Calculated properties

[HSE06 hybrid DFT] YTeF in P4/nmm: computed smallest direct gap = 1.184 eV
[HSE06+D3] AlAsSiSe in P3m1, +2% [11-20] uniaxial strain: computed smallest direct gap = 2.172 eV, energy relative to the unstrained cell = 3.264 meV/atom, uniaxial stress, positive in tension = 2.117 GPa